1. SrPt4Sn [No. 216]: PET-OMAD-S (machine-learned potential) VRH shear modulus G 11.10 GPa, Hill Young's modulus E_H 32.48 GPa, elastic constant C11 200.3 GPa, elastic constant C12 117.1 GPa, elastic constant C44 2.53 GPa, Voigt-Reuss-Hill Poisson ratio ν_VRH 0.463